Simulation summary

Crystal & Symmetry & Theory & Largest site-resolved magnetic moment [μ_B] & μ0M [T] & FM stabilisation energy against the most favourable competing order [meV per magnetic atom] \\
\hline
KMn4As3 & P4/mmm & r²SCAN+rVV10 & 3.93 & 0.00 & -387.8 \\